First-principles data

SiAs$_{4}$Se$_{8}$(311) surface in F-43m, outermost layer As, subsurface half a layer of Se and As and, on the other side, outermost layer half a layer of Se, subsurface Si and 2 As | r2SCAN+rVV10 | mean surface energy: 0.30 J/m² | mean tensile surface stress averaged over directions: 0.4 N/m